intermetallic Mn3Ga [Fm-3m]
functional: r²SCAN
unit-cell parameter a: 6.157 Å
D_calc: 6.673 g/cm³
mean NN distance: 2.666 Å
experimental value: Mn3Ga (D0_3, Fm-3m): a = 5.91 Å (cubic, out-of-plane parameter, film on V (001)); Mn3Ga (tetragonal, I4/mmm): density = 7184 kg/m³ (300 K, from X-ray cell)